First-principles data

- HfZr<sub>3</sub>SeTe<sub>7</sub> (Pm, No. 6), S incorporated on the Te sublattice (site 5 of 7), 1 of 14 replaced: HISS density of states within about 0.4 eV of the Fermi level 0.080 states/eV per atom